crystal  space group  system  theory  result
In5AlAs3Sb3  Amm2  -  DFT-PBEsol  cell length a 17.26 angstrom; unit-cell edge length b 5.716 angstrom; c 5.933 angstrom; calculated density 6.760 g/cc; mean NN distance 2.790 angstrom
TiWPt2Si2  P21/m  -  DFT-r2SCAN  D(E) averaged from about 0.4 eV below to about 0.4 eV above EF 0.545 states/eV per atom
Te2AsPCl2  Cm  -  rVV10  mean atomic volume 26.6 A^3/atom
R-niobium(V) oxide  C2/m  (010) plane strained biaxially by -1%  DFT-HSE06  longest O–X distance (X = first-shell neighbor) 2.164 angstrom; strain perpendicular to the (010) plane 0.687 %
Sc4Sb2PSe  P4/mmm  at the lattice parameters of Sc4As2PSe  DFT-PBEsol  D(E) averaged from about 0.2 eV below to about 0.2 eV above EF 0.246 states/eV per atom; G_VRH 61.16 GPa; E_Hill 158.7 GPa; elastic constant C11 313.6 GPa; elastic constant C12 37.89 GPa; elastic constant C13 39.93 GPa
cubic zinc peroxide  -  -1.5% strain applied along the [111] axis  RS-DDH  theoretical direct band gap 5.293 eV
HfGeSi4N8  Pm  -  GLLB-SC  hole effective mass (harmonic mean over directions) 1.518 m0
Hf4CuAg3Ge8  I-42m  -  DFT-PBEsol  mean atomic volume 17.0 A^3/atom